Bi2O2S (bismuth oxysulfide) (#58), (021) surface by r2SCAN+rVV10 -> surface formation energy 0.68 J m⁻²